First-principles data

one additional Ni atom in an H-free amorphous SiOC network with 9% C, E_F at midgap by DD-PBE0 on r2SCAN geometries (remark: not checked against measurements; the glass is a bond-switching model) → most stable charge state 1 e
GaP(110) surface without adsorbates, reaction As (adatom) + P (top layer) → As (top layer) + P (adatom) (an adatom's exchange into the top layer), slab model with a 1.25 nm² lateral cell by rev-vdW-DF2//r2SCAN+rVV10 (remark: not checked against measurements) → activation barrier 0.87 eV, reverse barrier 0.57 eV